Computed values

crystal	symmetry	case	method	remark	result
α-Ti	P6_3/mmc	vacancy-assisted diffusion of substitutional platinum on titanium sites, path: the lowest for long-range travel within one plane	GGA-PBEsol	a rival form or path lies close; this method missed its lab check	activation volume for migration (positive when the barrier increases with pressure) 0.7 Å3; strain derivative of the migration barrier for biaxial strain in the (001) plane (tensile positive) -23 meV/%; (∂E_m/∂ε)_min over orientations, uniaxial stress along [100], tension positive -38 meV/%; upper limit over orientations of the slope of hopping barrier versus tensile strain, uniaxial loading along [100] 56 meV/%
In_4 on TiN(111):F, with F in all sites of the next N layer	-	before reaction with the surface	GGA-PBEsol	the same calculation in r2SCAN+rVV10 missed its lab check; an idealized termination	flat-lying to heaped or upright conversion energy 0.37 eV